Calculated properties

optB88-vdW//r2SCAN+rVV10 run on bare TiN(100), Mo(CO)6 adsorbed on a full inhibitor layer of benzotriazole (bound by benzotriazole → C6H4N3* + ½ H2; 5.0 per nm²), less one molecule per cell,, 1.78 nm² cell (remark: not checked against measurements) finished: molecular adsorption energy (negative if bound) = -0.50 eV